* clean Pt(111) surface, surface Pt atom (bonded to 9 Pt, and to Si of the adsorbate; 0.2 Å above the adsorbate-free surface's top heavy atom) beside the adsorbed product of the step SiHMe3 → SiMe3* + H*, at a coverage of 0.94/nm²: r2SCAN ΔSCF on r2SCAN+rVV10 geometries (remark: its lab check passed, but had no case like this; the program warned about the relaxation's electronic state; the product may have lower forms) Pt 4f7/2 core-level binding energy relative to E_F (calibrated against one experimental peak) 71.39 eV, Pt 4f7/2 chemical shift referenced to the substrate's own Pt 4f7/2 line 0.33 eV, initial-state term of ΔE_B(Pt 4f7/2) relative to the substrate line -0.17 eV, Pt 4f7/2 XPS shift due to final-state effects, measured from the substrate's own peak 0.50 eV